DFT results

| Formula | Space group | Case | Functional | Remark | Result |
|---|---|---|---|---|---|
| isolated neutral In–Hg atom pair | - | lowest electronic state found, relative to the separated-atom limit | scalar-relativistic r²SCAN | not checked against measurements | interaction energy ΔE_int at 0.9 Å 516.5 eV; interaction energy ΔE_int at 1 Å 330.2 eV; interaction energy ΔE_int at 1.1 Å 215.2 eV; interaction energy ΔE_int at 1.2 Å 142.1 eV; interaction energy ΔE_int at 1.3 Å 92.99 eV; interaction energy ΔE_int at 1.4 Å 61.05 eV |
| clean Si(111)-2×2 with adatoms | - | band of the scissor of SiH2 bonded to Cl and Si (one mode per cell) at the reacting site after the step SiH2Cl2(g) → SiH2Cl* + Cl* (at an adatom and the nearest rest atom (bare Si and bare Si)), 1.5 nm² cell | rev-vdW-DF2 | the product may have lower forms | wave number (harmonic) 888 cm⁻¹ |
| 4H-SiC | - | substitutional Er impurity at the C site, polytype 4H, site C(k), defect charge +2, unpaired electrons: 1, Er off-site after relaxation, defect density 1e20 cm^-3, scattering by free carriers excluded | r²SCAN + T-matrix and Boltzmann transport | this method missed its lab check on dopants that give free carriers; the defect's scattering is probably a little low; leaves out scattering by the defect's spin or reorientation | mean phonon relaxation rate due to defect scattering at 2 THz 150 ns⁻¹; mean phonon relaxation rate due to defect scattering at 3 THz 110 ns⁻¹; mean phonon relaxation rate due to defect scattering at 4 THz 330 ns⁻¹; mean phonon relaxation rate due to defect scattering at 6 THz 110 ns⁻¹; mean phonon relaxation rate due to defect scattering at 8 THz 250 ns⁻¹; mean phonon relaxation rate due to defect scattering at 12 THz 250 ns⁻¹ |
| an isolated pair of neutral H and La atoms | - | lowest electronic state found, head-on collision, by centre-of-mass energy | scalar-relativistic PBE0 | not checked against measurements | minimum approach distance at an energy of 1 eV 1.345 angstrom; minimum approach distance at an energy of 3 eV 1.244 angstrom; minimum approach distance at an energy of 10 eV 1.048 angstrom; minimum approach distance at an energy of 30 eV 0.825 angstrom; minimum approach distance at an energy of 100 eV 0.574 angstrom; minimum approach distance at an energy of 300 eV 0.3727 angstrom |
| one H sitting in an O vacancy of amorphous In-Ga oxide having In:Ga = 1:1 | - | E_F at the CBM, chemical potentials referenced to ½O2 and ½H2 | HISS | a learned potential made the glass; not checked against measurements; some of its traps are shallow in r2SCAN, and may ionise in a larger cell | standard deviation of the formation energy over sites, charge state -1 0.55 eV |
| ZrGeSb | P4/nmm, no. 129 | - | r2SCAN | - | cell parameter a 3.823 angstrom; lattice parameter c 8.701 angstrom |
| clean Si-Co-Si trilayer-terminated CoSi2(111) | - | reacted SiMe2Cl2 (split into C2H6ClSi (on Co) and Cl (on Co and Si)), 0.91 nm⁻² coverage | r²SCAN on r²SCAN+rVV10 geometries | other products may be lower | Φ_(surface+adsorbate) 5.13 eV |
| gaseous BaF2 | - | name: barium difluoride | ωB97X-D3(BJ) | - | q_Hirshfeld(Ba) 1.00 e; Hirshfeld charge q(F) per atom -0.50 e |
| gas-phase reaction Hf(nPr)4 → Hf(nPr)3 + nPr | - | - | ωB97M(2)//PBE0-D3(BJ) | not checked against measurements | bond dissociation enthalpy at 298 K 327.4 kJ mol⁻¹ |
| near-interfacial V_O defect with one S atom added, a-HfO2 on a-InGa3Zn2O8 | - | at a depth of 0.7 Å in amorphous InGa3Zn2O8 from interface 1 | r2SCAN | one site in one model; includes a wider rearrangement of the stack; not checked against measurements | energy required to remove the S atom to a free neutral atom at fixed defect charge +1 3.65 eV; energy required to remove the S atom to a free neutral atom at fixed defect charge 0 4.31 eV |
| OH-terminated α-cristobalite SiO2(101) with 4.9 single Si-OH groups per nm² | - | band of the O-H stretch of hydrogen-bonded OH bonded to Si (2 modes per cell) at the reacting site before the step Hf-O-H* + SiCl4 → Hf-O-SiCl3* + HCl (earlier: HfCl4 binds at O-H and loses Cl as HCl, then H2O replaces the grafted group's Cl with OH, releasing HCl (three times)), simulation cell of 1.6 nm² | PBEsol | not checked against measurements; rough, from few k-points | IR band intensity per simulation cell (sum over both field directions parallel to the surface) 3400 km/mol |
| isolated neutral P–I atom pair | - | lowest-lying state found, central collision (b = 0), energy in the centre-of-mass frame | scalar-relativistic r²SCAN | not checked against measurements | minimum approach distance at an energy of 1 eV 1.871 angstrom; minimum approach distance at an energy of 3 eV 1.791 angstrom; minimum approach distance at an energy of 10 eV 1.625 angstrom; minimum approach distance at an energy of 30 eV 1.403 angstrom; minimum approach distance at an energy of 100 eV 1.097 angstrom; minimum approach distance at an energy of 300 eV 0.821 angstrom |